r2SCAN ΔSCF on r2SCAN+rVV10 geometries predicts that an Al atom (in C2H6AlO3; bonded to O and C, and to 3 O of the surface) of the adsorbed product of the step O-AlMe2* + O3 → O-AlMe(OOOMe)* (earlier: AlMe3 monomer binds at O-H and loses Me as CH4) on hydroxylated α-Al2O3(0001), with 15.3 bridging OH per nm² (coverage 0.73 per nm²) (remark: not checked against measurements; the product may have lower forms) has a binding-energy shift ΔEB of the Al 2p3/2 level relative to Al with 3 C neighbors in gaseous Me3Al of -1.90 eV, an initial-state part of the Al 2p3/2 shift (relative to Al bonded to 3 C in gaseous AlMe3) of -0.93 eV and a final-state (screening) part of the Al 2p3/2 shift (relative to Al bonded to 3 C in gaseous AlMe3) of -0.97 eV.